DFT results

PbSrTi2O6 in P4mm by GW (G0W0 from PBE) -> calculated energy band gap 3.35 eV; vs experimental value: Pb0.5Sr0.5TiO3 (alloy): optical gap 3.55 eV (film)